Calculated properties

(201)-oriented orthorhombic Zr₃TaC₄ surface (space group Cmmm) / the study of adsorption in HSE06+D4 (starting from r²SCAN's structures) / adsorption energy of H by HSE06+D4: -0.41 eV
(0001)-oriented rhombohedral TmTa₂Pt₁₅Sn₂ surface (space group R3̄m) / the study of adsorption in HSE06+D4 (starting from r²SCAN's structures) / adsorption energy of H by HSE06+D4: -0.57 eV / adsorption energy of S by HSE06+D4: -1.24 eV / adsorption energy of H less that of S by HSE06+D4: 0.67 eV
(011)-oriented monoclinic PdPtSi₂ surface (space group P2₁/m) / the study of adsorption in HSE06+D4 (starting from r²SCAN's structures) / adsorption energy of H by HSE06+D4: -0.88 eV / adsorption energy of CO by HSE06+D4: -0.83 eV / adsorption energy of H less that of CO by HSE06+D4: -0.05 eV
(001)-oriented monoclinic Mo₄PdAuN₂ surface (space group P2/m) / the study of adsorption in HSE06+D4 (starting from r²SCAN's structures) / adsorption energy of H by HSE06+D4: -0.37 eV
(001)-oriented orthorhombic RbBaVSe₄ surface (space group Pnma), slab: large / the study of adsorption in HSE06+D4 (starting from r²SCAN's structures) / adsorption energy of H by HSE06+D4: 0.12 eV
(100)-oriented monoclinic Mg₃Rh₂Cu₂CdSb₄ surface (space group Pm) / the study of adsorption in HSE06+D4 (starting from r²SCAN+rVV10's structures) / adsorption energy of H by HSE06+D4: -0.33 eV
(110)-oriented orthorhombic ZnAl₂SiAs₄ surface (space group Pmn2₁) / the study of adsorption in HSE06+D4 (starting from r²SCAN's structures) / adsorption energy of H by HSE06+D4: 0.57 eV
(101̄0)-oriented trigonal K₂NiC₂ surface (space group P3̄m1) / the study of adsorption in HSE06+D4 (starting from r²SCAN+rVV10's structures) / adsorption energy of H by HSE06+D4: -0.17 eV
BaPbBiSbO6 (space group P21), (001) surface, slab: large / the study of adsorption in HSE06+D4 (starting from r²SCAN's structures) (remark: at this coverage) / adsorption energy of H by HSE06+D4: 0.21 eV
(112̄0)-oriented rhombohedral Na₂Ca₂SiTe surface (space group R3̄m), slab: large / the study of adsorption in HSE06+D4 (starting from r²SCAN+rVV10's structures) / adsorption energy of H by HSE06+D4: -0.37 eV
(100)-oriented orthorhombic BiScS₃ surface (space group Pnma), slab: large / the study of adsorption in HSE06+D4 (starting from r²SCAN+rVV10's structures) (remark: at this coverage) / adsorption energy of H by HSE06+D4: 0.21 eV
(0001)-oriented trigonal Ni₉Pd₄SiTe₂₅ surface (space group P3) / the study of adsorption in HSE06+D4 (starting from r²SCAN's structures) (remark: on one of two sides that nearly tie) / adsorption energy of H by HSE06+D4: -0.37 eV / adsorption energy of H less that of S by HSE06+D4: 0.35 eV
Mg2NiZn3 (space group R-3m), (10-11) surface / the study of adsorption in HSE06+D4 (starting from r²SCAN's structures) / adsorption energy of H by HSE06+D4: -0.38 eV
(111)-oriented β-OsP₄ surface / the study of adsorption in HSE06+D4 (starting from r²SCAN's structures) / adsorption energy of H by HSE06+D4: -0.89 eV
(001)-oriented orthorhombic Ba₄SiTeSe surface (space group I2₁2₁2₁), slab: large / the study of adsorption in HSE06+D4 (starting from r²SCAN+rVV10's structures) (remark: at this coverage) / adsorption energy of H by HSE06+D4: -0.49 eV
Zn3MoN4 (space group P63mc), (10-10) surface / the study of adsorption in HSE06+D4 (starting from r²SCAN's structures) / adsorption energy of H by HSE06+D4: 0.04 eV
(101̄0)-oriented hexagonal TiP surface (space group P6₃/mmc) / the study of adsorption in HSE06+D4 (starting from r²SCAN's structures) / adsorption energy of H by HSE06+D4: -0.57 eV / adsorption energy of CO by HSE06+D4: -1.18 eV / adsorption energy of H less that of CO by HSE06+D4: 0.61 eV
Zr15WN16 (space group Im-3m), (100) surface / the study of adsorption in HSE06+D4 (starting from r²SCAN's structures) / adsorption energy of H by HSE06+D4: -1.01 eV
(010)-oriented orthorhombic CsRb₂VSe₃S surface (space group Pnma) / the study of adsorption in HSE06+D4 (starting from r²SCAN+rVV10's structures) / adsorption energy of H by HSE06+D4: 0.14 eV
CuAg5 (space group P-62m), (11-21) surface / the study of adsorption in HSE06+D4 (starting from r²SCAN's structures) (remark: on one of two sides that nearly tie) / adsorption energy of H by HSE06+D4: -0.08 eV / adsorption energy of H less that of CO by HSE06+D4: 0.78 eV
(101̄2)-oriented hexagonal Nb₅N₆ surface (space group P6₃/mcm) / the study of adsorption in HSE06+D4 (starting from r²SCAN's structures) / adsorption energy of H by HSE06+D4: -0.88 eV
(110)-oriented cubic Li₃Rh₄AgCd₄Sn₄ surface (space group P4̄3m) / the study of adsorption in HSE06+D4 (starting from r²SCAN+rVV10's structures) (remark: on one of two sides that nearly tie) / adsorption energy of H by HSE06+D4: -0.48 eV
(130)-oriented orthorhombic Mg₂ZnO₃ surface (space group Immm) / the study of adsorption in HSE06+D4 (starting from r²SCAN's structures) / adsorption energy of H by HSE06+D4: 1.37 eV
(101)-oriented orthorhombic SrCa₅Cd₂O₈ surface (space group Cmmm) / the study of adsorption in HSE06+D4 (starting from r²SCAN's structures) / adsorption energy of H by HSE06+D4: 0.32 eV